DFT results

HSE06 (relaxed in HSE06) gives an O vacancy with one H inside, in amorphous InAlO (cation ratio In:Al = 2:1) (site-averaged, Fermi level at the conduction band minimum (n-type limit), ½O$_2$ and ½H$_2$ references) (remark: a learned potential made the glass; not checked against measurements; some of its traps are shallow in r2SCAN, and may ionise in a larger cell; at some sites another trap is over 1 eV lower) an E^f (q = -1) of 4.45 eV. rev-vdW-DF2 gives HCOO adsorbed at Ru(0001) with 1.9 nm⁻² of pre-adsorbed chd (1.59 nm² cell, chd: 1,3-cyclohexadiene) (remark: this method missed its lab check on clean surfaces) a formation energy relative to H$_2$O(g), CH$_4$(g) and H$_2$(g) of 0.59 eV. DFT-r2SCAN predicts that the O interstitial near the amorphous Al$_2$O$_3$/bixbyite In$_2$O$_3$(001) interface (2.7 Å into the amorphous Al2O3 from interface 2, bonded to 1 Al + 1 In + 1 O at charge +2, bonded to 2 Al + 2 In at charge -2, Fermi level at the VBM of bixbyite In2O3, against O2 molecules) (remark: one site in one model; its depth differs with its charge; not checked against measurements) has a defect formation energy E$_f$ for q = +1 of 0.27 eV. HISS predicts that the oxygen vacancy (V_O) close to the interface of SnO(001) with amorphous Al$_2$O$_3$ (7.6 Å into the SnO from interface 2, at a site bonded to 4 Sn, Fermi level at the VBM of SnO, against O2 molecules) (remark: one site in one model; not converged with the cell's size; not checked against measurements) has a defect formation energy E$_f$ for q = +2 of 4.57 eV. rev-vdW-DF2 predicts that CHNC on Pt(111) (remark: this method missed its lab check) has a formation energy relative to CH$_4$(g), NH$_3$(g) and H$_2$(g) of 3.62 eV. DFT-r2SCAN gives vacant O site near the boundary between non-crystalline La$_2$O$_3$ and non-crystalline SiO$_2$ (4.1 Å inside amorphous La$_2$O$_3$ from interface 1, site with 4 bonds to La, E$_F$ set at E$_V$ of amorphous La$_2$O$_3$, exchange with O$_2$ molecules) (remark: one site in one model; not checked against measurements) a defect formation energy E$_f$ for q = +1 of 2.81 eV. r2SCAN+rVV10//rev-vdW-DF2 gives Ni(CH$_3$C(CH$_2$)CH$_3$)/NiAl(100) (Al-terminated) (remark: the same calculation in rev-vdW-DF2 missed its lab check) a formation energy referenced to solid Ni and gas-phase CH$_4$ and H$_2$ of 1.86 eV. HSE06+D3(BJ) predicts that an extra hydrogen atom in an interstitial position near the boundary between Al$_2$O$_3$ (amorphous) and WSe$_2$ (monolayer) (3.3 Å into the amorphous Al2O3 from interface 2, bonded to 1 O at charge +1, bonded to 2 Al at charge -1, Fermi level at the VBM of monolayer WSe2, against H2 molecules) (remark: one site in one model; not checked against measurements) has a defect formation energy E$_f$ for q = -1 of 1.42 eV. DFT-r2SCAN gives one added water molecule (whole or as two hydroxyls) in amorphous Ga-Zn oxide (Ga:Zn = 2:1) (at a site beside a void where it rests at charge 0 as a whole molecule, with O bonded to Zn at 2.05 Å, Fermi level at the conduction band minimum, against water vapour) (remark: a learned potential made the glass; not checked against measurements, and a related check on crystals missed; without dispersion; one site in one model) an E^f (q = 0) of -0.90 eV. optB88-vdW//rev-vdW-DF2 gives atomic H adsorbed on Ir(111) precovered with 2.5 hfac per nm² (1.61 nm² cell, hfac: hexafluoroacetylacetonate) (remark: the same calculation in rev-vdW-DF2 missed its lab check on clean surfaces) an E$_f$ [reference species: H$_2$(g)] of -0.42 eV. r2SCAN+rVV10//rev-vdW-DF2 predicts that [CH3][N]1[Si]2[N]([CH3])[C]12[CH3] adsorbed on Ni(111) (remark: the same calculation in rev-vdW-DF2 missed its lab check) has a formation energy referenced to gas-phase CH$_4$, NH$_3$, SiH$_4$ and H$_2$ of 2.67 eV. HISS predicts that B_Si near the interface of SiO$_2$ with the polar (0001) and (000-1) faces of 4H-SiC (1.5 Å into the 4H-SiC from interface 2, the C face, (000-1), of 4H-SiC against SiO2, at a site bonded to 4 C, Fermi level at the VBM of 4H-SiC, against α-rhombohedral B and Si) (remark: one site in one model; not checked against measurements) has a defect formation energy E$_f$ for q = +1 of 1.67 eV, a defect formation energy E$_f$ for q = 0 of 2.52 eV and a defect formation energy E$_f$ for q = -1 of 3.88 eV. rev-vdW-DF2 gives AlBrI$_3$* on Al-terminated D0₂₃ (tI16) ZrAl$_3$(110) (remark: this method missed its lab check; some starts fell apart, so it may be short-lived) a formation energy relative to Al(s), HBr(g), HI(g) and H$_2$(g) of -6.00 eV. optB88-vdW//rev-vdW-DF2 gives AlH(N(CH$_3$)$_3$) adsorption on Al-terminated Ni$_2$Al$_3$(10$\bar{1}$1) (remark: the same calculation in rev-vdW-DF2 missed its lab check) a formation energy relative to Al(s), CH$_4$(g), NH$_3$(g) and H$_2$(g) of 1.23 eV. HISS gives an interstitially incorporated O$_2$ molecule in amorphous indium-zinc oxide (In:Zn molar ratio of 1:5) (at a site beside a void where it rests at charge 0 as a triplet O$_2$ molecule, O–Zn bonds of 2.26 Å and 2.24 Å, Fermi level at the conduction band minimum, against O$_2$ gas) (remark: a learned potential made the glass; not checked against measurements, and a related check on crystals missed; without dispersion; one site in one model) an E^f (q = -1) of -0.29 eV and an E^f (q = -2) of -1.00 eV. rev-vdW-DF2 predicts that SiH$_3$ on the Si-terminated (111) surface of NiSi$_2$ precovered with 15.6 Ni/nm² (A = 1.15 nm²) (remark: this method missed its lab check on clean surfaces) has a ΔE$_f$ [SiH$_4$(g)/H$_2$(g) reference] of -1.77 eV and a ΔE$_{ads}$ relative to the clean surface (positive = weaker adsorption) of -1.12 eV. RPBE//rev-vdW-DF2 gives TiCl adsorbed on the Al-terminated (110) face of Al$_3$Ti after preadsorption of 5.7 Al(CH$_3$) species per nm² (A = 1.4 nm²) (remark: the same calculation in rev-vdW-DF2 missed its lab check on clean surfaces; the layer has a lower arrangement that the search missed; the search may have missed a lower arrangement of the layer) a formation energy referenced to solid Ti and gas-phase HCl and H$_2$ of -1.40 eV and a ΔE$_{ads}$ relative to the clean surface (positive = weaker adsorption) of 0.12 eV. DFT-r2SCAN gives oxygen interstitial close to the amorphous HfO$_2$/amorphous InGa$_3$Zn$_2$O$_8$ interface (6.3 Å into the amorphous InGa3Zn2O8 from interface 1, bonded to 1 Ga + 1 O at charge +1, bonded to 1 Ga + 1 In + 2 Zn at charge -2, Fermi level at the VBM of amorphous InGa3Zn2O8, against O2 molecules) (remark: one site in one model; not checked against measurements) a defect formation energy E$_f$ for q = +1 of 0.17 eV and a defect formation energy E$_f$ for q = 0 of 0.59 eV. HISS gives an As vacancy near the interface of In$_{0.5}$Al$_{0.5}$As strained in-plane to the In$_{0.5}$Ga$_{0.5}$As(001) lattice (0.7 Å into the In0.5Ga0.5As from interface 1, at a site bonded to 1 Al + 1 Ga + 2 In, Fermi level at the VBM of In0.5Ga0.5As, against grey As) (remark: one site in one model; the defect moves or rebonds away from this site; not converged with the cell's size; not checked against measurements) a defect formation energy E$_f$ for q = -3 of 7.24 eV. optB88-vdW//rev-vdW-DF2 predicts that CH$_3$C adsorbed on the Al/Ru-terminated RuAl(110) surface (remark: the same calculation in rev-vdW-DF2 missed its lab check) has a ΔE$_f$ [CH$_4$(g)/H$_2$(g) reference] of 1.02 eV. optB88-vdW//rev-vdW-DF2 gives Al(CH$_3$)Cl on Rh(100) (remark: the same calculation in rev-vdW-DF2 missed its lab check; some starts fell apart, so it may be short-lived) a formation energy relative to Al(s), CH$_4$(g), HCl(g) and H$_2$(g) of -2.88 eV. DFT-HSE06 gives oxygen interstitial close to the amorphous HfO$_2$/amorphous SiO$_2$ interface (z = 4.0 Å into a-SiO$_2$ (z = 0 at interface 1), nearest bonded atoms 2 O at q = +2 and 3 Hf at q = -2, ε$_F$ = ε$_{VBM}$ of a-HfO$_2$, μ set by molecular O$_2$) (remark: one site in one model; the defect moves or rebonds away from this site; not converged with the cell's size; its depth differs with its charge; not checked against measurements) a defect formation energy E$_f$ for q = -2 of 4.61 eV. r2SCAN+rVV10//rev-vdW-DF2 gives atomic Al adsorbed on Al/Cu-terminated η2-CuAl(001) (axes b < c < a) (remark: the same calculation in rev-vdW-DF2 missed its lab check) a ΔE$_{form}$ vs. Al(s) of 0.38 eV. HSE06 (relaxed in HSE06) gives O_i in amorphous InGaZnO$_4$ with a low mass density of 4.75 g/cm³ (mean across sites, E$_F$ at CBM, reservoir ½O$_2$) (remark: a learned potential made the glass; not checked against measurements, and a related check on crystals missed) an E^f (q = -1) of 0.05 eV. optB88-vdW//rev-vdW-DF2 gives SiH$_2$CH$_3$* on Si-terminated PtSi(011) (b < a < c) at a preadsorbed Cl coverage of 6.3 nm⁻² (A = 1.58 nm²) (remark: the same calculation in rev-vdW-DF2 missed its lab check on clean surfaces; the surface itself rearranges) a formation energy relative to CH$_4$(g), SiH$_4$(g) and H$_2$(g) of -0.01 eV and a ΔE$_{ads}$ relative to the clean surface (positive = weaker adsorption) of 0.79 eV. optB88-vdW//rev-vdW-DF2 gives Hf(NH)Cl2 adsorbed on Hf/N-terminated HfN(100) (remark: the same calculation in rev-vdW-DF2 missed its lab check) a formation energy relative to Hf(s), HCl(g), NH$_3$(g) and H$_2$(g) of -6.18 eV. HISS gives F_i defect in amorphous In-Zn oxide, cation ratio In:Zn = 1:2 (site where it relaxes to a fluoride ion in the -1 charge state, F coordinated to two In (2.21, 2.23 Å) and one Zn (2.33 Å), Fermi level at the CBM, referenced to ½F$_2$) (remark: a learned potential made the glass; not checked against measurements; one site in one model) an E^f (q = -1) of -3.68 eV. rev-vdW-DF2 gives CH$_3$CH(CH$_2$)CH$_3$ on θ-CuAl$_2$(101), Al/Cu termination (remark: this method missed its lab check) a ΔE$_f$ [CH$_4$(g)/H$_2$(g) reference] of 2.03 eV. optB88-vdW//rev-vdW-DF2 gives SiHCl2 adsorbed on Si-terminated NbSi2(10-12) precovered with 9.1 Cl per nm² (1.53 nm² cell) (remark: the same calculation in rev-vdW-DF2 missed its lab check on clean surfaces; the surface itself rearranges; the layer rearranges into a higher form than its reference, and a lower one may exist; the layer has a lower arrangement that the search missed; the search may have missed a lower arrangement of the layer; may include a further rebuilding of the surface) a formation energy relative to HCl(g), SiH$_4$(g) and H$_2$(g) of -1.86 eV. RPBE//rev-vdW-DF2 predicts that CHC on Al/Co-terminated CoAl(110) in the presence of preadsorbed oxygen (6.6 × 10¹⁴ atoms/cm²) (A = 0.91 nm²) (remark: the same calculation in rev-vdW-DF2 missed its lab check on clean surfaces) has a ΔE$_f$ [CH$_4$(g)/H$_2$(g) reference] of 2.95 eV and a ΔE$_{ads}$ relative to the clean surface (positive = weaker adsorption) of -0.19 eV. HISS gives F_O in amorphous Ga-Zn oxide (Ga:Zn = 1:5) (O site with original O–Zn bond lengths of 1.82, 2.05, 2.12 and 2.18 Å, E$_F$ at the CBM, referenced to ½F$_2$ and ½O$_2$) (remark: a learned potential made the glass; not checked against measurements; one site in one model) an E^f (q = +1) of -0.81 eV. r2SCAN+rVV10//rev-vdW-DF2 gives Al(CH3)2 adsorbed on Al/Ir-terminated IrAl(110) precovered with 2.9 CH2CHCH2 per nm² (1.02 nm² cell) (remark: the same calculation in rev-vdW-DF2 missed its lab check on clean surfaces) a formation energy referenced to solid Al and gas-phase CH$_4$ and H$_2$ of -0.59 eV and a ΔE$_{ads}$ relative to the clean surface (positive = weaker adsorption) of 0.05 eV.